r²SCAN+rVV10 with PBEsol's Born charges and ε∞ gives perovskite SrTiO3 with 1 Zn for Sr in 4 formula units (stress-free, space group Pm, pseudocubic axes a ≤ b ≤ c, single domain at 0 K and fixed strain) (remark: this method missed its lab check; the cell is polar, so this may be a frozen ferroelectric's response; omits the quantum motion that keeps real SrTiO3 non-polar) a mean static permittivity of 60.0, a static permittivity along a of 61.0, a static permittivity along b of 95.7 and a static permittivity along c of 23.4.
DFT-r2SCAN predicts that strontium-doped ZrO<sub>2</sub>, monoclinic P21/c polymorph, 3.12% cation-site substitution, 1.56% of O sites vacant as compensation (coherent with the (111) plane of the polar phase at +3% biaxial strain, in its own most stable orientation, one SQS supercell (Zr<sub>31</sub>SrO<sub>63</sub>)) (remark: not checked against measurements) has a mean static permittivity (at fixed strain) of 21.9, a static permittivity normal to the film (at fixed strain, with its long axis at about 55° to the film's normal, its twofold axis at about 55° to the film's normal and the normal within its obtuse angle) of 22.4, a mean optical permittivity of 4.91, a lowest principal static permittivity (at fixed strain) of 18.0, a middle principal static permittivity (at fixed strain) of 23.0 and a highest principal static permittivity (at fixed strain) of 24.7.
r²SCAN+rVV10 predicts that t-HfO<sub>2</sub>:La (P42/nmc) with 6.25% La on the cation sublattice and 1.56% charge-compensating V_O on the O sublattice (coherent with the (111) plane of the polar phase at +2% biaxial strain, in its own most stable orientation, one SQS supercell (Hf<sub>30</sub>La<sub>2</sub>O<sub>63</sub>)) (remark: this method missed its lab check; the tetragonal cell is distorted, and is tetragonal only on average) has a mean static permittivity (at fixed strain) of 28.8, a static permittivity normal to the film (at fixed strain, with its fourfold axis at about 55° to the film's normal) of 23.9, a lowest principal static permittivity (at fixed strain) of 21.3, a middle principal static permittivity (at fixed strain) of 27.7 and a highest principal static permittivity (at fixed strain) of 37.4.
DFT (LDA) gives cadmium-doped HfO<sub>2</sub>, monoclinic P21/c polymorph, 6.25% cation-site substitution, 3.12% of O sites vacant as compensation (no applied stress, one SQS realization with cell contents Hf<sub>30</sub>Cd<sub>2</sub>O<sub>62</sub>) a mean static permittivity (at fixed strain) of 17.1, a lowest principal static permittivity (at fixed strain) of 14.6, a middle principal static permittivity (at fixed strain) of 17.8 and a highest principal static permittivity (at fixed strain) of 18.8.
r²SCAN+rVV10 predicts that t-HfO<sub>2</sub>:Sc (P42/nmc) with 6.25% Sc on the cation sublattice and 1.56% charge-compensating V_O on the O sublattice (no applied stress, one SQS realization with cell contents Hf<sub>30</sub>Sc<sub>2</sub>O<sub>63</sub>) (remark: this method missed its lab check; functionals disagree widely) has a mean static permittivity (at fixed strain) of 66.7, a lowest principal static permittivity (at fixed strain) of 18.1, a middle principal static permittivity (at fixed strain) of 86.5 and a highest principal static permittivity (at fixed strain) of 95.6.
r²SCAN+rVV10 gives Hf<sub>0.5</sub>Zr<sub>0.5</sub>O<sub>2</sub> (Pca2₁) doped with Ce at 6.25% of the cation sublattice (film orientation (111), 0% biaxial strain, Hf<sub>15</sub>Zr<sub>15</sub>Ce<sub>2</sub>O<sub>64</sub> simulation cell, one quasi-random structure) (remark: not checked against measurements) a mean static permittivity (at fixed strain) of 24.2, a static permittivity normal to the film (at fixed strain) of 24.3, a mean optical permittivity of 5.03, a static permittivity along the long axis a (at fixed strain) of 21.0, a static permittivity along b (at fixed strain) of 25.9 and a static permittivity along the polar axis c (at fixed strain) of 25.5.
r²SCAN+rVV10 with PBEsol's Born charges and ε∞ gives rutile TiO2 with 1 W for Ti and 2 N for O in 8 formula units (lowest arrangement found, stress-free, space group Cm, the ideal rutile cell's axes a ≤ b, single domain at 0 K and fixed strain) (remark: this method missed its lab check; the cell is polar, so this may be a frozen ferroelectric's response; undoped rutile TiO2 comes out much too soft) a mean static permittivity of 206, a static permittivity along a of 212, a static permittivity along b of 212 and a static permittivity along c of 192.
r²SCAN+rVV10 with PBEsol's Born charges and ε∞ predicts that anatase TiO2 with 1 Gd for Ti and 1 Ta for Ti in 8 formula units (lowest arrangement found, stress-free, space group P1, the ideal anatase cell's axes a ≤ b, single domain at 0 K and fixed strain) (remark: this method missed its lab check; a very soft mode makes the permittivity uncertain along one axis; the cell is polar, so this may be a frozen ferroelectric's response) has a mean static permittivity of 43.7, a static permittivity along a of 50.9, a static permittivity along b of 56.8 and a static permittivity along c of 23.5.
DFT-HSE06 predicts that polar orthorhombic (Pca21) ZrO2 with N on 1.56% of the anion sites and F on 1.56% of the anion sites (stress-free, Zr32O62NF cell) has a mean static permittivity (at fixed strain) of 24.5, a static permittivity along the long axis a (at fixed strain) of 20.9, a static permittivity along b (at fixed strain) of 26.1 and a static permittivity along the polar axis c (at fixed strain) of 26.4.
DFT-PBEsol predicts that vacancy-compensated Mg-doped Pca2₁ Hf<sub>0.5</sub>Zr<sub>0.5</sub>O<sub>2</sub>, Mg on 3.12% of cation sites and vacancies on 1.56% of O sites (film orientation (111), +1% biaxial strain, Zr<sub>16</sub>Hf<sub>15</sub>MgO<sub>63</sub> simulation cell, one quasi-random structure) (remark: not checked against measurements) has a mean static permittivity (at fixed strain) of 25.3, a static permittivity normal to the film (at fixed strain) of 24.8, a mean optical permittivity of 5.24, a static permittivity along the long axis a (at fixed strain) of 21.7, a static permittivity along b (at fixed strain) of 27.6 and a static permittivity along the polar axis c (at fixed strain) of 26.7.
DFT-r2SCAN gives monoclinic (P21/c) ZrO2 with La on 12.5% of the cation sites and compensating vacancies on 3.12% of the O sites, with the dopants filling adjacent cation planes in turn, normal to the polar phase's a axis (Zr<sub>28</sub>La<sub>4</sub>O<sub>62</sub> supercell, cell shape and volume relaxed to zero stress) a mean static permittivity (at fixed strain) of 22.1, a lowest principal static permittivity (at fixed strain) of 18.3, a middle principal static permittivity (at fixed strain) of 23.0 and a highest principal static permittivity (at fixed strain) of 24.9.
DFT-PBEsol gives polar orthorhombic (Pca21) HfO2 with Er on 6.25% of the cation sites and compensating vacancies on 1.56% of the O sites ((001) film at 0% biaxial strain, one quasi-random Hf30Er2O63 cell) (remark: not checked against measurements) a mean static permittivity (at fixed strain) of 22.2, a static permittivity normal to the film (at fixed strain) of 22.8, a mean optical permittivity of 5.07, a static permittivity along the long axis a (at fixed strain) of 19.8, a static permittivity along b (at fixed strain) of 24.0 and a static permittivity along the polar axis c (at fixed strain) of 22.8.
DFT (LDA) predicts that magnesium-doped HfO<sub>2</sub>, monoclinic P21/c polymorph, 6.25% cation-site substitution, 3.12% of O sites vacant as compensation (coherent with the (111) plane of the polar phase at 0% biaxial strain, in its own most stable orientation, one SQS supercell (Hf<sub>30</sub>Mg<sub>2</sub>O<sub>62</sub>)) (remark: not checked against measurements; the monoclinic phase is strongly distorted) has a mean static permittivity (at fixed strain) of 28.0, a static permittivity normal to the film (at fixed strain, with its long axis at about 55° to the film's normal, its twofold axis at about 55° to the film's normal and the normal within its acute angle) of 23.3, a mean optical permittivity of 4.89, a lowest principal static permittivity (at fixed strain) of 17.4, a middle principal static permittivity (at fixed strain) of 25.4 and a highest principal static permittivity (at fixed strain) of 41.3.
DFT-HSE06 predicts that monoclinic (P21/c) ZrO2 with Al on 6.25% of the cation sites, compensating vacancies on 1.56% of the O sites and uncompensated vacancies on 1.56% of the O sites (stress-free, one quasi-random Zr30Al2O62 cell) (remark: not checked against measurements) has a mean static permittivity (at fixed strain) of 18.5, a mean optical permittivity of 4.56, a lowest principal static permittivity (at fixed strain) of 15.8, a middle principal static permittivity (at fixed strain) of 18.9 and a highest principal static permittivity (at fixed strain) of 20.8.
DFT (LDA) gives a periodic stack of TiO<sub>2</sub> and SnO<sub>2</sub> (100) layers sharing one rutile lattice (3/1 periodicity in cation planes, lattice fixed at its zero-stress parameters, space group P2/m, directions as in ideal rutile, single domain at T = 0 K) (remark: the same calculation in r2SCAN+rVV10 missed its lab check; functionals disagree on whether it's polar; undoped rutile TiO2 comes out much too soft) a mean static permittivity of 700, a static permittivity normal to the layers of 40.8, a static permittivity along a of 40.8, a static permittivity along b of 64.0 and a static permittivity along c of 1980.
DFT-r2SCAN predicts that polar orthorhombic (Pca21) HfO2 with La on 6.25% of the cation sites and Nb on 6.25% of the cation sites ((001) film at 0% biaxial strain, one quasi-random Hf28La2Nb2O64 cell) (remark: not checked against measurements) has a mean static permittivity (at fixed strain) of 24.4, a static permittivity normal to the film (at fixed strain) of 25.1, a mean optical permittivity of 4.81, a static permittivity along the long axis a (at fixed strain) of 21.1, a static permittivity along b (at fixed strain) of 27.0 and a static permittivity along the polar axis c (at fixed strain) of 25.1.
DFT-PBEsol gives t-ZrO<sub>2</sub>:Be (P42/nmc) with 3.12% Be on the cation sublattice and 1.56% charge-compensating V_O on the O sublattice (coherent with the (001) plane of the polar phase at 0% biaxial strain, in its own most stable orientation, one SQS supercell (Zr<sub>31</sub>BeO<sub>63</sub>)) (remark: the same calculation in r2SCAN+rVV10 missed its lab check; the tetragonal cell is distorted, and is tetragonal only on average) a mean static permittivity (at fixed strain) of 43.6, a static permittivity normal to the film (at fixed strain, with its fourfold axis in the film's plane) of 51.2, a lowest principal static permittivity (at fixed strain) of 20.9, a middle principal static permittivity (at fixed strain) of 48.8 and a highest principal static permittivity (at fixed strain) of 61.1.
DFT-PBEsol predicts that anatase-type TiO<sub>2</sub> containing 1 oxygen vacancy and 2 Ti-site B for every 8 formula units (lowest-energy configuration in the search, zero-stress geometry, symmetry P1, a ≤ b along the parent anatase axes, single-domain crystal at constant strain, 0 K) (remark: the same calculation in r2SCAN+rVV10 missed its lab check; the anatase cell is probably only metastable; the cell is polar, so this may be a frozen ferroelectric's response) has a mean static permittivity of 31.6, a static permittivity along a of 44.1, a static permittivity along b of 38.1 and a static permittivity along c of 12.5.
DFT (LDA) gives t-Hf<sub>0.5</sub>Zr<sub>0.5</sub>O<sub>2</sub>:Eu (P42/nmc) with 18.8% Eu on the cation sublattice and 4.69% charge-compensating V_O on the O sublattice (no applied stress, one SQS realization with cell contents Hf<sub>13</sub>Zr<sub>13</sub>Eu<sub>6</sub>O<sub>61</sub>) (remark: the same calculation in r2SCAN+rVV10 missed its lab check; the tetragonal cell is distorted, and is tetragonal only on average; nearer to cubic than to tetragonal) a mean static permittivity (at fixed strain) of 29.8, a lowest principal static permittivity (at fixed strain) of 26.8, a middle principal static permittivity (at fixed strain) of 28.7 and a highest principal static permittivity (at fixed strain) of 34.0.
DFT (LDA) gives (Ga, Ta) co-doped rutile TiO<sub>2</sub> with 2 Ga and 2 Ta on Ti sites in 8 formula units (lowest-energy configuration found, relaxed at zero stress, space group Imm2, ideal rutile axes a ≤ b, single domain, clamped, 0 K) (remark: the same calculation in r2SCAN+rVV10 missed its lab check; functionals disagree on whether it's polar; the cell is polar, so this may be a frozen ferroelectric's response; undoped rutile TiO2 comes out much too soft) a mean static permittivity of 107, a static permittivity along a of 129, a static permittivity along b of 129 and a static permittivity along c of 63.1.
DFT (LDA) predicts that rutile TiO<sub>2</sub> with 2 Ga_Ti and 1 V_O per 8-f.u. cell (most stable configuration found, (110)-oriented film coherently strained on SnO<sub>2</sub>, P1 symmetry, axes of the ideal rutile cell with a ≤ b, monodomain, 0 K, fixed strain) (remark: the same calculation in r2SCAN+rVV10 missed its lab check; for one orientation of the dopants; the cell is polar, so this may be a frozen ferroelectric's response; undoped rutile TiO2 comes out much too soft) has a mean static permittivity of 43.8, a static permittivity normal to the film of 32.4, a static permittivity along a of 41.9, a static permittivity along b of 48.8 and a static permittivity along c of 40.7.
DFT (LDA) predicts that HfO<sub>2</sub>:Y,P (9.38 and 9.38 cat%, respectively) in the monoclinic P21/c phase (no applied stress, one SQS realization with cell contents Hf<sub>26</sub>Y<sub>3</sub>P<sub>3</sub>O<sub>64</sub>) has a mean static permittivity (at fixed strain) of 17.0, a lowest principal static permittivity (at fixed strain) of 14.9, a middle principal static permittivity (at fixed strain) of 15.9 and a highest principal static permittivity (at fixed strain) of 20.2.
DFT (LDA) gives tetragonal (P42/nmc) Hf0.5Zr0.5O2 with Sm on 18.8% of the cation sites and compensating vacancies on 4.69% of the O sites (stress-free, one quasi-random Hf13Zr13Sm6O61 cell) (remark: the same calculation in r2SCAN+rVV10 missed its lab check; the tetragonal cell is distorted, and is tetragonal only on average; nearer to cubic than to tetragonal) a mean static permittivity (at fixed strain) of 26.7, a lowest principal static permittivity (at fixed strain) of 25.1, a middle principal static permittivity (at fixed strain) of 27.2 and a highest principal static permittivity (at fixed strain) of 27.9.
DFT-r2SCAN predicts that ZrO<sub>2</sub>:Ge (P21/c monoclinic, Ge on 6.25% of cation sites) with the dopants filling neighbouring cation layers in turn, the layers normal to the b axis of the polar phase (Zr<sub>30</sub>Ge<sub>2</sub>O<sub>64</sub> supercell, cell shape and volume relaxed to zero stress) has a mean static permittivity (at fixed strain) of 19.5, a lowest principal static permittivity (at fixed strain) of 16.4, a middle principal static permittivity (at fixed strain) of 20.0 and a highest principal static permittivity (at fixed strain) of 22.0.
r²SCAN+rVV10 with PBEsol's Born charges and ε∞ gives rutile TiO2 with 1 In for Ti and 1 Ta for Ti in 8 formula units (lowest arrangement found, stress-free, space group P1, the ideal rutile cell's axes a ≤ b, single domain at 0 K and fixed strain) (remark: this method missed its lab check; a very soft mode makes the permittivity uncertain along one axis; functionals give different space groups; the cell is polar, so this may be a frozen ferroelectric's response; undoped rutile TiO2 comes out much too soft) a mean static permittivity of 435, a static permittivity along a of 570, a static permittivity along b of 610 and a static permittivity along c of 115.
DFT-PBEsol gives vacancy-compensated Yb-doped Pca2₁ ZrO<sub>2</sub>, Yb on 12.5% of cation sites and vacancies on 3.12% of O sites (no applied stress, one SQS realization with cell contents Zr<sub>28</sub>Yb<sub>4</sub>O<sub>62</sub>) (remark: linear only in small fields) a mean static permittivity (at fixed strain) of 30.8, a static permittivity along the long axis a (at fixed strain) of 23.4, a static permittivity along b (at fixed strain) of 28.6 and a static permittivity along the polar axis c (at fixed strain) of 40.2.
DFT-PBEsol gives manganese-doped Hf<sub>0.5</sub>Zr<sub>0.5</sub>O<sub>2</sub>, monoclinic P21/c polymorph, 9.38% cation-site substitution, 4.69% of O sites vacant as compensation (no applied stress, one SQS realization with cell contents Zr<sub>15</sub>Hf<sub>14</sub>Mn<sub>3</sub>O<sub>61</sub>) a mean static permittivity (at fixed strain) of 19.0, a lowest principal static permittivity (at fixed strain) of 16.7, a middle principal static permittivity (at fixed strain) of 19.9 and a highest principal static permittivity (at fixed strain) of 20.4.
DFT-PBEsol predicts that monoclinic (P21/c) Hf0.5Zr0.5O2 with Sc on 6.25% of the cation sites and compensating vacancies on 1.56% of the O sites (clamped to the polar phase's (111) plane at +3% biaxial strain, in its own lowest orientation, one quasi-random Hf15Zr15Sc2O63 cell) (remark: not checked against measurements) has a mean static permittivity (at fixed strain) of 20.6, a static permittivity normal to the film (at fixed strain, with its long axis at about 55° to the film's normal, its twofold axis at about 55° to the film's normal and the normal within its obtuse angle) of 20.4, a mean optical permittivity of 5.21, a lowest principal static permittivity (at fixed strain) of 16.9, a middle principal static permittivity (at fixed strain) of 21.3 and a highest principal static permittivity (at fixed strain) of 23.5.
DFT-r2SCAN gives Hf<sub>0.5</sub>Zr<sub>0.5</sub>O<sub>2</sub>:Sc,Ta (3.12 and 3.12 cat%, respectively) in the monoclinic P21/c phase (no applied stress, one SQS realization with cell contents Hf<sub>15</sub>Zr<sub>15</sub>ScTaO<sub>64</sub>) a mean static permittivity (at fixed strain) of 19.0, a lowest principal static permittivity (at fixed strain) of 15.7, a middle principal static permittivity (at fixed strain) of 19.8 and a highest principal static permittivity (at fixed strain) of 21.6.
DFT-r2SCAN gives tetragonal (P42/nmc) ZrO<sub>2</sub> co-doped with 12.5 at.% Lu and 12.5 at.% Nb (cation basis) (no applied stress, one SQS realization with cell contents Zr<sub>24</sub>Lu<sub>4</sub>Nb<sub>4</sub>O<sub>64</sub>) (remark: the same calculation in r2SCAN+rVV10 missed its lab check) a mean static permittivity (at fixed strain) of 38.6, a lowest principal static permittivity (at fixed strain) of 21.5, a middle principal static permittivity (at fixed strain) of 45.8 and a highest principal static permittivity (at fixed strain) of 48.5.
DFT (LDA) predicts that the perovskite modification of LaScO<sub>3</sub> (single-domain (111) film, -2% epitaxial strain, P21/c phase, pseudocubic setting a ≤ b ≤ c, T = 0 K, fixed strain) (remark: not checked against measurements) has a mean static permittivity of 27.4, a static permittivity normal to the film of 28.0, a static permittivity along a of 27.3, a static permittivity along b of 27.4 and a static permittivity along c of 27.4.
r²SCAN+rVV10 with PBEsol's Born charges and ε∞ predicts that (La, Al) co-substituted perovskite SrTiO<sub>3</sub> (1 La on Sr sites and 1 Al on Ti sites per 4 formula units) (lowest arrangement found, (111) film at +2% biaxial strain, space group P1, pseudocubic axes a ≤ b ≤ c, single domain at 0 K and fixed strain) (remark: this method missed its lab check; functionals disagree on how polar it is; for one orientation of the dopants; the cell is polar, so this may be a frozen ferroelectric's response; omits the quantum motion that keeps real SrTiO3 non-polar) has a mean static permittivity of 121, a static permittivity normal to the film of 94.9, a static permittivity along a of 146, a static permittivity along b of 124 and a static permittivity along c of 92.9.